Computed values

rVV10 gives a two-dimensional crystal of nickel bromide NiBr2 (space group R-3m) (layer count 2) a magnetization M of 0.67 Bohr magnetons per atom.
WC predicts that NiAs-type PtSb (space group P63/mmc) has a theoretical band gap Eg of 0.00 eV. Measurements on it find a band gap of 0 eV (B8_1, a metal, no gap).
MS2 predicts that a two-dimensional crystal of 1T-HfSe2 (space group P-3m1) (layer count 3) has a conduction band minimum below the vacuum level of 5.16 eV.
PBE gives the (010) facet of PtNiGeSi (space group P21/m) (film thickness 5.4 Å) a near-Fermi-level density of states (DOS, window half-width ≈ 0.2 eV) of 0.582 states/eV per atom.
PBEsol gives the (11-20) surface of Y2In (space group P63/mmc) (10.6 Å film) an average nearest-neighbor distance of 3.165 Å, a height difference between the highest and lowest nuclei in the film of 8.424 Å and a minimum interatomic distance of 3.050 Å.
MACE-MPA-0 (machine-learned potential) gives a Ga dopant on a Si site in beta-Si3N4 (space group P63/m) (1/12 substitution) a ΔE_sub of 3.08 eV.
PET-OMat-S (machine-learned potential) gives the (110) facet of Lu-Re-Ni-Al compound LuReNiAl (space group F-43m) (film thickness 4.4 Å) a specific surface energy of 0.87 J m⁻².
SevenNet-l3i5 (machine-learned potential) gives the zinc aluminum gallium oxide Zn6AlGa3O12 (space group Pm) a formation enthalpy of -1.70 eV per atom.